First-principles data

Task: estimate the HSE06 result for InAl3PSb3 (R3m, rhombohedral) (-2% uniaxial strain parallel to [11-20]).
Answer: cell volume per atom 28.1 Å³ per atom

Task: estimate the PBEsol result for In4Al3P2Sb5 (R3m, rhombohedral).
Answer: cell volume per atom 29.5 Å³ per atom

Task: estimate the PET-OMat-S (machine-learned potential) result for Zr3PtGa5 (P-62m, hexagonal).
Answer: cell volume per atom 17.9 Å³ per atom

Task: estimate the r2SCAN result for Al3GaSb4 (P-43m, cubic).
Answer: cell volume per atom 29.3 Å³ per atom

Task: estimate the PBEsol result for SmIrPt (Imma, orthorhombic).
Answer: cell volume per atom 18.2 Å³ per atom

Task: estimate the WC result for CsLiCdTe2 (I-4m2).
Answer: cell volume per atom 32.7 Å³ per atom

Q: What does PBEsol give for W2SO5 (P4mm) (remark: doubtful: it relaxed to a cell whose proportions differ from the given one's by over 8%)?
A: The cell volume per atom is 17.8 Å³ per atom.

Task: estimate the HSE06 result for In3AlN4 (R3m).
Answer: cell volume per atom 14.2 Å³ per atom

Task: estimate the PET-MAD-S 1.6 (machine-learned potential) result for Cd3HgS2Se2 (R3m).
Answer: cell volume per atom 27.3 Å³ per atom

Task: estimate the PBEsol result for SrFe2S4 (I4/m).
Answer: cell volume per atom 19.3 Å³ per atom

Task: estimate the rVV10 result for SnHgSeTe (P-6m2, hexagonal).
Answer: cell volume per atom 37.3 Å³ per atom

Q: What does HSE06 give for ZrCu2SiGe (Cmcm, orthorhombic)?
A: The cell volume per atom is 14.9 Å³ per atom.